Calculated properties

- NbSnS<sub>4</sub> [P3m1]: GGA-PBE density of states within about 0.4 eV of the Fermi level 0.327 states/eV per atom